First-principles data

Within r2SCAN+rVV10, the reaction Hf(HCOO)3* + F* → HfF(HCOO)3(g) at the added Hf atom (originally bonded to 6 F) on HfF4(100) with one added HfF4 unit (1.52 nm² cell) (remark: not checked against measurements) is found to have a desorption energy of the etch product of 3.78 eV.